Calculated properties

According to r2SCAN meta-GGA, CaTaSbO6 (space group P-31c) (at 600 K) has an a-axis lattice thermal conductivity of 3.9 W m⁻¹ K⁻¹, a lattice thermal conductivity κ$_l$ in the b direction of 3.9 W m⁻¹ K⁻¹ and a lattice thermal conductivity along [001] of 1.7 W m⁻¹ K⁻¹.

According to r2SCAN meta-GGA, titanite (TiCaSiO$_5$) (space group C2/c) (T/K = 300) has a κ$_L$ of 3.4 W m⁻¹ K⁻¹, a lattice thermal conductivity κ$_{pure}$ of isotopically pure material of 3.4 W m⁻¹ K⁻¹, a κ$_L$ at 100 nm grain size of 3.0 W m⁻¹ K⁻¹, a thermal diffusivity of the lattice of 1.4 mm²/s, a constant-volume heat capacity of 2.52 MJ/(m³ K) and a heat-capacity-weighted phonon–phonon linewidth in per cent of frequency of 4.0. When TiCaSiO5 (titanite, P21/c) is measured, the thermal conductivity is 2.3 W/(m K) (298 K, average of literature measurements, mostly 20-35 C).